Crystal & Case & Functional & Remark & log10(r_net / s⁻¹) per site at 150 °C, competing reactions neglected & log10(r_net / s⁻¹) per site at 250 °C, competing reactions neglected & log10(r_net / s⁻¹) per site at 350 °C, competing reactions neglected \\
\hline
a-SiO₂ with a surface OH coverage of 4.1 per nm² & reaction O-H* + Hf(NMe2)4 → O-Hf(NMe2)3* + HNMe2 (Hf(NMe2)4 = tetrakis(dimethylamido)hafnium) at a full inhibitor layer of butanoic acid (bound by nPrCOOH + OH* → C4H7O2* + H2O; 3.4 per nm²), 10 Pa gas pressure, 1.45 nm² cell & transition-state theory on r2SCAN+rVV10 & not checked against measurements; an unconfirmed saddle; one patch of a glass that a learned potential made; the slab has a lower form; with estimated vibrations & -10.2 & -9.2 & -8.6 \\